1. Pt2Co (Immm, orthorhombic): HSE E_f -0.37 eV atom⁻¹
2. Sr2P2O7 (C2/m, monoclinic): DD-RSH-CAM theoretical minimum direct band gap 9.752 eV
3. V2TaSiC4 (P3m1, trigonal): HISS mean atomic volume 11.5 A^3/atom
4. SnInAgS4 (I-4, tetragonal): HSE theoretical minimum direct band gap 2.281 eV
5. NaCsI2 (P4/nmm, tetragonal): HSE (remark: without LO-TO splitting) highest Γ-point phonon frequency 174 1/cm
6. SnAg2BaS2Se2 (C2, monoclinic), (001)-plane biaxial strain: -1%: GGA-PBEsol minimum optical phonon frequency ω_min at the Γ point (imaginary modes negative) 34.65 1/cm
7. zinc-blende BeS, (110)-plane biaxial strain: +0.75%: r²SCAN volumetric mass density 2.331 g cm⁻³, avg. NN distance rNN 2.113 Å, d_min(S–first shell) 2.113 Å, longest S–neighbour distance in the first coordination sphere 2.123 Å, perpendicular strain ε⊥ along the (110) normal -0.331 %; vs experiment: unstrained BeS (cubic, F-43m): density = 2.36 g/cm³ (298 K)
8. InCu2Ta (Fm-3m, cubic), +3% (110) biaxial strain, out-of-plane dimension fixed: HSE (remark: without LO-TO splitting) highest Γ-point phonon frequency 170 1/cm